DFT results

Compound	Space group	System	Method	Work function [eV]
Y2NiAs2	P63/mmc	(0001) surface, ending in half a plane of Y over As	DFT (r2SCAN)	1.94
Ru5Pt	P-62m	(10-10) surface, ending in 2 Ru over 2 Ru	DFT (r2SCAN)	4.51